B2GP-PLYP-D3(BJ)//ωB97X-D3(BJ) gives the gas-phase dissociation CF3CF=CHF → CHF=CF + CF3 (parent molecule: (Z)-1,2,3,3,3-pentafluoropropene) (remark: not checked against measurements) a bond dissociation energy at 0 K of 4.62 eV.
B2GP-PLYP-D3(BJ)//ωB97X-D3(BJ) predicts that the gas-phase dissociation InOBr → InBr + O (remark: not checked against measurements) has a bond dissociation energy at 0 K of 2.24 eV.
PBE0-D3(BJ)//ωB97X-D3(BJ) gives the gas-phase dissociation C2HCl3 → CCl2CCl + H (parent molecule: trichloroethylene) (remark: not checked against measurements) a bond dissociation energy at 0 K of 4.54 eV.
ωB97M-V//ωB97X-D3(BJ) gives the gas-phase dissociation AlCl2(NHMe) → AlCl2 + NHMe (remark: not checked against measurements) a bond dissociation energy at 0 K of 4.32 eV.
PBE0-D3(BJ)//ωB97X-D3(BJ) gives the gas-phase dissociation CF3CF=CH2 → CF3CFCH + H (parent molecule: 2,3,3,3-tetrafluoropropene) (remark: not checked against measurements) a bond dissociation energy at 0 K of 4.79 eV.
B2GP-PLYP-D3(BJ)//ωB97X-D3(BJ) gives the gas-phase dissociation GaCl(NMe2)2 → Ga(NMe2)2 + Cl (remark: not checked against measurements) a bond dissociation energy at 0 K of 4.54 eV.
r2SCAN-D4//ωB97X-D3(BJ) gives the gas-phase dissociation ZnMe2(SMe2) → ZnMe(SMe2) + CH3 (remark: not checked against measurements) a bond dissociation energy at 0 K of 2.92 eV.
B2GP-PLYP-D3(BJ)//ωB97X-D3(BJ) predicts that the gas-phase dissociation V(OMe)3 → V(OMe)2 + OCH3 (remark: not checked against measurements) has a bond dissociation energy at 0 K of 3.39 eV.
ωB97M-V//ωB97X-D3(BJ) gives the gas-phase dissociation In(OiPr)2 → In(OiPr) + OiPr (remark: not checked against measurements) a bond dissociation energy at 0 K of 1.23 eV.
ωB97M-V//ωB97X-D3(BJ) predicts that the gas-phase dissociation Hdmap → (CH3)2NCH2C(CH3)OH + H (parent molecule: 1-dimethylamino-2-propanol) (remark: not checked against measurements) has a bond dissociation energy at 0 K of 3.87 eV.
CCSD(T)//ωB97X-D3(BJ) gives the gas-phase dissociation AlF3(SMe2) → AlF3 + Me2S (remark: not checked against measurements) a bond dissociation energy at 0 K of 1.25 eV.
PBE0-D3(BJ)//ωB97X-D3(BJ) predicts that cleavage of the BCl₃–PH₃ bond in gas-phase BCl₃(PH₃) (remark: not checked against measurements) has a bond dissociation energy at 0 K of 0.34 eV.